Calculated properties

Crystal  Space group  Functional  Result
Li11Sr2O3N3  P-6m2  r2SCAN  net magnetization 0.0 μB/atom
CeRh4B4  P42/nmc  r2SCAN  mass per unit volume 9.30 g/cm³; energy relative to competing phases 48 meV per atom; E_coh 6.21 eV/atom; DOS at the Fermi level 0.51 per eV per atom